Computed values

monoclinic Mg$_2$Pd$_2$In$_3$(100) surface (C2/m), 13.7 Å film by optB88-vdW (remark: doubtful: it includes the strain energy of another functional's geometry) => γ$_{surf}$ 1.0 J m-2
PdCu3 (P63/mmc), neutral H interstitial, 24-atom cell by mBEEF => density of states N(E) averaged over approximately E$_F$ ± 0.4 eV 0.290 states/eV per atom
rhombohedral Ga$_7$N$_3$SbAs$_3$ (R3) by DFT (r2SCAN) => average electron effective mass 0.06 m_e
beryllium nitride (Be$_3$N$_2$), (10$\bar{1}$0)-oriented film, about 7 Å thick, with Mg for the outermost Be by DFT-PBEsol => mean NN distance 1.695 Å, distance between the outermost atomic planes 7.130 Å, shortest interatomic distance between a substituted site and the remainder of the film 1.934 Å